Calculated properties

- orthorhombic IrPtSi2(010) slab (Pmc2_1), thickness t = 12.2 Å: PET-OMAD-S (machine-learned potential) surface energy σ 2.35 J/m^2
- monoclinic NbSnS3Se (Cm), free-standing 2D crystal, 1-layer-thick film: optB88-vdW density of electronic states g(E) within roughly 0.2 eV on either side of the Fermi level 0.205 states/eV per atom
- tetragonal Ti2RuAl (P4/mmm): PBE (remark: doubtful: it includes the strain energy of another functional's geometry) ΔH_f -0.49 eV atom⁻¹
- monoclinic ZrSnS4 (P2/m): HSE06 calculated E_gap 0.52 eV